DFT results

[rev-vdW-DF2//r²SCAN+rVV10] bare Ru(0001), reaction CoCp(CO)2 → CoCp(CO)2* (between the inhibitors; CoCp(CO)2 = dicarbonyl(cyclopentadienyl)cobalt) at a full inhibitor layer of bis(dimethylamino)dimethylsilane (bound by SiMe2(NMe2)2 → SiC6H17N2* + ½ H2; 1.9 per nm²), 1.57 nm² cell (remark: not checked against measurements; the inhibitors move aside, over an unknown barrier): ΔE_rxn (separated reactants → adsorbed products) = -1.50 eV
[rev-vdW-DF2//r²SCAN+rVV10] clean Mo(110), reaction MoO2(acac)2 → C10H13MoO6* + H* (by C-H scission; MoO2(acac)2 = bis(acetylacetonato)dioxomolybdenum) at a full inhibitor layer of (dimethylamino)trimethylsilane (bound by SiMe3(NMe2) → SiC5H14N* + ½ H2; 2.0 per nm²), 1.54 nm² of surface per supercell (remark: not checked against measurements; the inhibitors move aside, over an unknown barrier): ΔE_rxn (separated reactants → adsorbed products) = -4.58 eV
[rev-vdW-DF2//r²SCAN+rVV10] amorphous SiO2 with 4.1 OH per nm², reaction [C2H3O2]* + Ru(EtCp)(NC4H4) → EtCp* + [C2H3O2]Ru(NC4H4) (Ru(EtCp)(NC4H4) = (ethylcyclopentadienyl)(pyrrolyl)ruthenium) at a full inhibitor layer of acetic acid (bound by AcOH + OH* → C2H3O2* + H2O; 3.4 per nm²), 1.45 nm² cell (remark: not checked against measurements; one patch of a glass that a learned potential made; the by-product is still bonded; the slab has a lower form): energy of reaction for forming the intermediate from isolated reactants (by-product not yet released) = 1.64 eV
[RPBE//r²SCAN+rVV10] RuAl(110) with 4.0 Br per nm² on its terrace, etch step *AlBr + *Br → AlBr2(g) (the Al is an adatom, and takes Br from the terrace), periodic surface cell, 1.00 nm² in area (remark: not checked against measurements; its electronic state is in doubt; other bonds change too; r2SCAN+rVV10's magnetism here may be an artefact; the open-shell product is less sure): E_rxn to the isolated products = 2.87 eV, desorption energy (E_des) of the gas-phase product = 2.91 eV, product desorption energy, starting from its lowest-energy adsorption mode found = 2.65 eV
[rev-vdW-DF2] elementary step Al(C2H5)(CH3O)* + * → Al(C2H5)* + CH3O* on Al-terminated Al3Ta(110) (remark: this method puts whole depositions too far uphill): energy change of the surface reaction, each species adsorbed on its own = 0.62 eV
[rev-vdW-DF2] the reaction Me-amd* + H2O* → HMe-amd* + OH* on Ir(111), HMe-amd: N,N'-dimethylacetamidine, Me-amd: N,N'-dimethylacetamidinate (remark: not checked against measurements): energy change of the surface reaction, each species adsorbed on its own = 0.37 eV
[rev-vdW-DF2] CH2C(O)CHC(O)CHO* → CH2C(O)CHC(O)CO* + H* on Cu(111) (remark: not checked against measurements): energy change of the surface reaction, each species adsorbed on its own = 0.51 eV
[optB88-vdW//rev-vdW-DF2] breakdown of Co(CH2CHCH2)(CO)2 already adsorbed on cobalt (0001) into Co(CO)2* and CH2CHCH2* (remark: this method puts whole depositions too far uphill): energy change of the surface reaction, each species adsorbed on its own = -0.11 eV
[rev-vdW-DF2] the reaction CHNH* → CNH* + H* on Si-terminated Mo3Si(110) (remark: not checked against measurements): energy change of the surface reaction, each species adsorbed on its own = 0.73 eV
[rev-vdW-DF2//r²SCAN+rVV10] a-HfO2 with a surface OH coverage of 6.7 per nm², reaction [C4H9S]* + HfCp(NMe2)3 → NMe2* + [C4H9S]Hf(C5H5)(NMe2)2 (HfCp(NMe2)3 = (cyclopentadienyl)tris(dimethylamido)hafnium) at a full inhibitor layer of butanethiol (bound by BuSH + OH* → C4H9S* + H2O; 3.3 per nm²), less one molecule per cell,, 1.19 nm² of surface per supercell (remark: not checked against measurements; in the adsorbed product the ligand only bridges to the surface; one patch of a glass that a learned potential made): ΔE_rxn (separated reactants → adsorbed products) = -0.12 eV
[optB88-vdW//r²SCAN+rVV10] bare C54 TiSi2(001) surface, reaction hexyne → C6H9* + H* (by C-H scission; hexyne = 3-hexyne), 1.57 nm² of surface per supercell (remark: not checked against measurements; the slab has a lower form): ΔE_rxn (separated reactants → adsorbed products) = -2.45 eV
[RPBE//rev-vdW-DF2] reaction Al(C2H5)3Cl* + ScCp2* → Sc(C2H5)Cp2* + Al(C2H5)2Cl* on Al/Sc-terminated Al3Sc(111) (remark: this method puts whole depositions too far uphill): energy change of the surface reaction, each species adsorbed on its own = -0.02 eV